DFT results

Task: estimate the r²SCAN with HSE06's shift result for amorphous Ge13Se27Te60 (remark: a learned potential made the glass; this method failed a lab check: Tauc gap, between like materials).
Answer: calculated Tauc gap 0.831 eV

Q: What does r²SCAN with HSE06's shift give for amorphous Si0.78Zn0.22O1.78 (remark: a learned potential made the glass)?
A: The calculated Tauc gap is 5.053 eV and the refractive index at 633 nm is 1.522.

Q: What does r²SCAN with HSE06's shift give for amorphous Ta0.4La0.36Hf0.24O2.02 (remark: a learned potential made the glass)?
A: The calculated Tauc gap is 5.012 eV and the refractive index at 633 nm is 2.089.

Q: What does r²SCAN with HSE06's shift give for amorphous Ge20Sb24Se30Te26 (remark: a learned potential made the glass; this method failed a lab check: Tauc gap, between like materials)?
A: The calculated Tauc gap is 0.780 eV.

Task: estimate the r²SCAN with HSE06's shift result for amorphous Sn58Zr26In16 oxide (remark: a learned potential made the glass).
Answer: calculated Tauc gap 3.014 eV and refractive index at 633 nm 2.098

Q: What does r²SCAN with HSE06's shift give for amorphous Al0.49P0.3B0.21O1.8 (remark: a learned potential made the glass)?
A: The calculated Tauc gap is 7.006 eV and the refractive index at 633 nm is 1.537.

Q: What does r²SCAN with HSE06's shift give for amorphous Al84Ta16 oxide (remark: a learned potential made the glass)?
A: The calculated Tauc gap is 5.162 eV and the refractive index at 633 nm is 1.780.

Q: What does r²SCAN with HSE06's shift give for amorphous Nb0.78La0.08Ta0.08Si0.06O2.39 (remark: a learned potential made the glass)?
A: The calculated Tauc gap is 4.219 eV and the refractive index at 633 nm is 2.109.